rev-vdW-DF2 predicts that an isolated Fe adatom on the clean, Ti-terminated TiN(111) surface (remark: functionals disagree on its spin) has a shortest distance to an Ti atom at the most stable adsorption site of 2.40 angstrom, a height h at the preferred adsorption site, above the top atom of the clean surface of 1.76 angstrom, a Bader charge at the most stable site of -0.78 e and an unsigned Hirshfeld spin moment of the adatom in its ground-state adsorption site of 1.74 Bohr magnetons. DD-RSH-CAM gives Fe on In's site in wurtzite InN (P63mc) a shortest Fe–N separation, defect charge 0 of 2.00 angstrom and an off-center displacement of Fe (charge state 0) of 0.01 angstrom. DFT (PBEsol) gives Hf₀.₅Zr₀.₅O₂ + 37.5 at.% Ti (cation basis), orthorhombic Pbca, antipolar (stress-free, one quasi-random Ti12Hf10Zr10O64 cell) (remark: not checked against measurements) a ΔE relative to the monoclinic phase of 80.4 meV per formula unit. RPBE//rev-vdW-DF2 predicts that H2 adsorbed on Al/Sc-terminated Al3Sc(111) precovered with 13.8 Al per nm² (1.16 nm² cell) (remark: the same calculation in rev-vdW-DF2 missed its lab check on clean surfaces) has an E_ads (negative if bound) of 0.01 eV. r2SCAN meta-GGA gives an In atom (neighbours O at 2.05, 2.08, 2.16, 2.17 and 2.28 Å; nearest metal Zn at 3.07 Å; 2.37 Å from the defect) at interstitial H (charge +1; as a hydroxyl; nearest metals In at 2.4 Å, In at 2.7 Å, In at 2.8 Å, In at 2.9 Å and In at 3.3 Å) in amorphous In-Zn oxide (In:Zn = 2:1) (remark: such values missed their lab check, which had only other elements; a learned potential made the glass) a ¹¹⁵In NQCC (C_Q) of -335 MHz and an electric field gradient asymmetry parameter of 0.37. DD-PBE0 gives a substitutional nitrogen impurity (N_O) in amorphous InGaZnO₄ (at an O site originally bonded to Ga at 1.91 Å, In at 2.14 Å, In at 2.26 Å, In at 2.33 Å) (remark: a learned potential made the glass; not checked against measurements, and a related check on crystals missed; a single hole may be bound too weakly; one site in one model) a U_eff of 0.50 eV. rev-vdW-DF2 predicts that C₂H₄ adsorbed on Si-terminated t-MoSi₂(112) has a ΔE_ZPE,ads of 0.07 eV, a total net Bader charge summed over the adsorbate atoms of -1.15 e, a ΔΦ upon adsorption (1 adsorbate per 1.24 nm²) of -0.24 eV and a highest harmonic wavenumber of the adsorbate of 3005 cm⁻¹. scalar-relativistic r²SCAN predicts that an isolated pair of neutral Tc and Au atoms (lowest electronic state found, the interaction energy over the bare nuclei's repulsion) (remark: not checked against measurements) has a screening function of the repulsive pair potential at 0.4 Å of 0.0632, a screening function of the repulsive pair potential at 0.45 Å of 0.0495, a screening function of the repulsive pair potential at 0.5 Å of 0.0391, a screening function of the repulsive pair potential at 0.6 Å of 0.0256, a screening function of the repulsive pair potential at 0.7 Å of 0.0173 and a screening function of the repulsive pair potential at 0.8 Å of 0.0116. CCSD(T)//PBE0-D3(BJ) predicts that the gas-phase reaction SiH3Br → SiH3 + Br (remark: not checked against measurements) has an enthalpy of reaction at 298 K of 381.0 kJ/mol. r2SCAN meta-GGA predicts that O vacancy in the vicinity of the a-In₃GaZn₂O₈/a-Al₂O₃ interface (0.6 Å into the amorphous In3GaZn2O8 from interface 2, total charge 0, reaction: the O vacancy + H2 → 2 H on its cations) (remark: one path at one site in one model; more than one step, with one saddle converged; the products have a lower arrangement; a lower spin state wasn't relaxed; only H's modes are counted; not checked against measurements) has a ΔZPE of the forward barrier for H of -0.061 eV, a ΔE_ZPE‡ (forward, D) of -0.043 eV, a zero-point energy correction to the reverse barrier for hydrogen of -0.063 eV, a change in reverse barrier height due to zero-point energy, D case of -0.045 eV, a zero-point vibrational energy (ZPVE) correction to the energy of reaction, with H of 0.002 eV and a zero-point energy correction to the reaction energy, with deuterium of 0.002 eV. PBE0-D3(BJ)/SMD//B3LYP-D4 gives the aqueous cleavage of the Si-O bond of Si((CH2)3NH2)(OH)2-OSiH3 (a cluster model of a low-k film or a silane's monolayer) by HF2⁻ (3 further explicit waters, etchant at 1 mol/L, associative path) (remark: this method missed its lab check) a complexation free energy at 25 °C (reactant complex minus separated reactants) of -4.3 kJ/mol, an activation free energy from the separated reactants to the first transition state (Si–F bond formation) at 25 °C of 37.8 kJ/mol, a G(adduct intermediate) − G(separated reactants) at 25 °C of 24.2 kJ/mol, a G(TS2) − G(separated reactants) for the Si–O bond-breaking step at 25 °C of 47.9 kJ/mol and a G(product complex) − G(separated reactants) at 25 °C of 7.4 kJ/mol. harmonic transition-state theory on r²SCAN+rVV10//rev-vdW-DF2 gives the reaction CH3F* → CH3* + F* on Cu(111) (remark: the same calculation in rev-vdW-DF2 missed its lab check on barriers) a log10 k_f(200 °C) in s⁻¹ of 2.0, a log10 k_f(300 °C) in s⁻¹ of 4.0, a log10 k_f(400 °C) in s⁻¹ of 5.4, a common logarithm of the rate constant of the back reaction in s⁻¹ per site, at 300 °C and unit coverages of -1.6 and a log₁₀ of the surface reaction probability per collision from the gas phase at 300 °C of -7.9. r2SCAN meta-GGA predicts that an O atom (bonded to 1 In and 2 Ga; 3.04 Å from the defect) at an O vacancy (charge +2; the missing O was bonded to 1 In and 2 Ga; nearest metals Ga at 2.6 Å, In at 2.7 Å, Ga at 3.1 Å, Ga at 3.3 Å and Zn at 3.4 Å) in amorphous In-Ga-Zn oxide (In:Ga:Zn = 1:4:1) (remark: not checked against measurements; a learned potential made the glass; includes a lasting rearrangement of the glass; without the cell's charged background, about 0.2 eV higher per unit of positive charge; with the core hole its sign may differ) has an initial-state O 1s core-level binding energy shift relative to the O average in the defect-free film of -0.01 eV and an initial-state O 1s core-level binding energy shift relative to the same atom in the defect-free structure of -0.26 eV. r²SCAN + SOC + Boltzmann transport with a constant mean free path predicts that KNb4O5F (P4/mmm) (r2SCAN structure) (remark: not checked against measurements) has an orbital MR (B ⊥ I, Bλ = 100 T nm, three-axis average) of 0.58 %, an orbital MR (B ⊥ I, Bλ = 1000 T nm, three-axis average) of 33 %, a longitudinal Lorentz-force magnetoresistance Δρ/ρ_0 (three-axis mean, B × mean free path = 100 T nm) of 0.043 % and a longitudinal Lorentz-force magnetoresistance Δρ/ρ_0 (three-axis mean, B × mean free path = 1000 T nm) of 0.90 %. r²SCAN+rVV10 gives HfO₂, polar orthorhombic Pca21 structure, O sublattice 3.12% vacant with no charge compensation ((111) film at 0% biaxial strain, Hf32O62 cell) a cell volume divided by the number of cation sites of 32.94 Å³, a ⟨δ_polar⟩ of the anions from fluorite sites of 0.302 angstrom and a mean in-plane stress (tensile positive) of -0.1 GPa. RPBE predicts that isolated Ru(ads) on biaxially strained W(110) (ε = −1.5%, compressive) (remark: not checked against measurements) has a minimum activation energy for surface diffusion by hopping of 0.827 eV. B2GP-PLYP-D3(BJ)//ωB97X-D3(BJ) gives gaseous Ti(NMe2)⁺ (triplet, cation of: (dimethylamido)titanium) (remark: the singlet is spin-contaminated, so the true gap is probably about twice this; an electronic state is unsure) a singlet energy relative to the triplet (without ZPE) of 0.39 eV. r2SCAN meta-GGA gives an N dangling bond (backed by three Ga) with added F near the interface of Al2O3 on GaN(0001) (1.3 Å into the GaN from interface 2, the N face, (000-1), of GaN against Al2O3) (remark: one site in one model; the site was built around H, so may be tight; a lower structure may be missing; the passivant doesn't stay bonded at the defect; the defect moves or rebonds away from this site; not checked against measurements) a passivation reaction energy E_r (products minus reactants) using F₂ molecules as the reference, with the Fermi level halfway between the GaN band edges of -1.81 eV and a passivation reaction energy (negative if exothermic) from HF, releasing 1/2 H2 (Fermi level at mid-gap of GaN) of 1.01 eV. RPBE + harmonic transition-state theory gives migration of the hydrogen interstitial in Co (P6₃/mmc) (ferromagnetic, no tunneling, in the slowest direction, nearly isotropic) (remark: this method missed its lab check on activation energies) a base-10 logarithm of the diffusivity D (m²/s) at 100 °C of -13.9, a base-10 logarithm of the diffusivity D (m²/s) at 400 °C of -10.4, a base-10 logarithm of the diffusivity D (m²/s) at 800 °C of -8.8, a diffusion E_a (local Arrhenius slope, 400 °C) of 0.57 eV and a log₁₀ of the diffusivity prefactor in m²/s at 400 °C of -6.1. scalar-relativistic ωB97M-V predicts that an isolated pair of neutral Na and Mo atoms (lowest electronic state found, relative to the separate atoms) (remark: not checked against measurements) has an interaction energy ΔE_int at 0.2 Å of 8702.9 eV, an interaction energy ΔE_int at 0.25 Å of 5387.3 eV, an interaction energy ΔE_int at 0.3 Å of 3507.6 eV, an interaction energy ΔE_int at 0.35 Å of 2400.3 eV, an interaction energy ΔE_int at 0.4 Å of 1715.7 eV and an interaction energy ΔE_int at 0.45 Å of 1262.9 eV. DD-PBE0 on HSE06 geometries gives a vacancy of O in cubic Y2O3 (Ia-3) (charge -1, spin 1/2, about C1 symmetry, nucleus: Y with 6 O at 2.24 to 2.38 Å, 3.9 Å from the atom with the most spin) (remark: hardly checked against measurements for such a metal; the orbital term is left out, and may be large; the isotropic part lacks core polarization) an isotropic hyperfine constant a of yttrium-89 of -10.9 MHz and a ⁸⁹Y dipolar hyperfine coupling constant T (A∥ = A_iso + 2T) of -1.77 MHz. PBEsol on HSE06 geometries gives Ptᵢ in β-Si₃N₄ (P6₃/m) (charge +1, spin 1/2, about Ci symmetry, nucleus: Si with 4 N at 1.71 to 1.77 Å, 2.84 Å from the atom with the most spin, mean of 2 alike) (remark: the isotropic part lacks core polarization) a Si-29 contact hyperfine constant of -1.22 MHz and an anisotropic ²⁹Si hyperfine constant b (A∥ = a + 2b) of -0.53 MHz. RPBE on r²SCAN geometries predicts that a recoiling Ge atom in Ge (Fd-3m) (bonded to 4 Ge, 144-atom cell at 0 K, kicked about 3° off [-1-1-1], 69° from pointing at a bonded neighbour, on a line that passes 2.1 Å from the Ge atom 4.2 Å ahead, one trajectory after a recoil of 9.95 eV) (remark: not checked against measurements) has a stored energy of the relaxed damage of 4.45 eV. r2SCAN meta-GGA predicts that an In atom (bonded to 5 O and 1 H; to 6 O without the defect; 2.02 Å from the defect) at an O vacancy holding one H (charge -1; as H on metal; the missing O was bonded to 2 In and 1 Ga; nearest metals In at 1.8 Å, In at 2.2 Å, Ga at 2.9 Å, Ga at 3.2 Å and Ga at 3.2 Å) in amorphous In-Ga oxide (In:Ga = 2:1) (remark: such values missed their lab check, which had only other elements; a learned potential made the glass; it may ionize in a larger cell; metals trap two of the electrons, and in HSE06 such forms are almost never as stable as charge +1) has a ¹¹⁵In NQCC (C_Q) of -231 MHz and an electric field gradient asymmetry parameter of 0.78. r2SCAN meta-GGA gives wurtzite AlN co-doped with 12.5% Mg and 12.5% Zr on the cation sublattice, with the dopants restricted to every other basal plane (stress-free, Al36Mg6Zr6N48 cell) (remark: the same calculation in r2SCAN+rVV10 missed its lab check) an ε_∞,⊥ of 4.78 and an ε_∞ parallel to c of 4.91. LAK with a full core hole on r²SCAN geometries gives an O atom (neighbours Ga at 1.88 Å (which has 4 O), Zn at 1.90 Å (4 O), Zn at 1.95 Å (4 O), Zn at 2.10 Å (4 O)) in In-Ga-Zn oxide (amorphous, 3:1:2 metal atomic ratio) (defect-free, quenched sample 4, 1 eV broadening, energy scale calibrated to ZnO's measured peak) (remark: such values missed their lab check; a learned potential made the glass) an oxygen K-edge photoabsorption onset (defined by σ reaching 0.25 Mb) of 532.58 eV, an absorption-weighted mean photon energy ⟨E⟩ at the O K edge from 528 to 548 eV of 538.69 eV, an E_peak (O K-edge XAS, peak 1 of 2) of 537.3 eV and a position of the 2nd of 2 oxygen K-edge absorption peaks of 544.7 eV. r²SCAN ΔSCF predicts that Va_O in A-type La₂O₃ (charge +2, on the O site with 4 La at 2.37 to 2.45 Å, atom: O with 6 La at 2.54 to 3.02 Å, 2.8 Å from the defect) (remark: such values missed their lab check) has an O 1s core-level shift relative to the same site in the perfect crystal of 0.32 eV, an O 1s core-level binding energy shift relative to the average over O sites in the perfect crystal of 0.05 eV, an initial-state term of ΔE_B(O 1s) (defective minus perfect crystal, same site) of 0.33 eV and a core-hole screening component of the oxygen 1s XPS chemical shift vs. the same crystallographic site in the defect-free crystal of -0.01 eV. ωB97M-V//r²SCAN+rVV10 predicts that SiMeCl3 adsorbed on Si0.5Ge0.5(100)-(2×1), with one H on each dimer atom (coverage 0.82 per nm², intact) (remark: not checked against measurements; one random arrangement of the alloy) has an adsorption energy E_ads (negative = exothermic) of -0.44 eV. r2SCAN meta-GGA predicts that the Hf_Al–Hᵢ complex in α-Al₂O₃ (R-3c) (charge 0, C3 symmetry, atom: the defect's H, with 1 Hf, 1 Al and 3 O as neighbours) has an Einstein wavenumber ν̃_E in the stiffest direction with the remaining atoms held fixed of 2335 cm⁻¹, a single-atom vibrational frequency along the axis of intermediate stiffness with all other atoms frozen of 1207 cm⁻¹ and an Einstein wavenumber along the softest principal axis (all other atoms fixed) of 1204 cm⁻¹. ωB97X-D3(BJ) predicts that gaseous SiHCl⁻ (doublet, anion of: chlorosilylene) has a net Hirshfeld charge on the Si atom of -0.44 e, a net Hirshfeld charge on the H atom of -0.17 e, a net Hirshfeld charge on the Cl atom of -0.39 e, a Hirshfeld N_α − N_β for the Si atom of 0.88, a Hirshfeld N_α − N_β for the H atom of 0.04 and a Hirshfeld N_α − N_β for the Cl atom of 0.08. HSE06-D3(BJ)//r²SCAN+rVV10 predicts that the etch step *Ti + *OH + HBr(g) → *Ti-Br + H2O(g) (HBr turning OH into H2O; once the site has reacted with 1 HBr) on clean (110) facet of rutile-structured TiO₂ (1.15 nm² cell) (remark: not checked against measurements; a better way to the gas may need less; no saddle was found; sensitive to the slab's thickness) has an overall activation energy with desorption included, taken as the largest climb from any state to a later one of 1.90 eV. rev-vdW-DF2 on r²SCAN+rVV10 geometries predicts that the reaction Ta-N + HF → Ta-F + H-N of one molecule with one Ta-N bond in Ta₃N₅ in the amorphous state (at one 2.08 Å bond picked for a low transition state, with the attacked Ta bonded to 6 N, and the leaving N to 3 Ta at angles of 90° and 100° to the bond) (remark: the same calculation in r2SCAN+rVV10 missed its lab check on reaction energies; a learned potential made the glass; the search is unsure in glasses with a metal; the molecule falls apart with no barrier; the attacked bond doesn't fully break) has an energy of the product minus that of the free molecule plus the empty glass of -1.09 eV.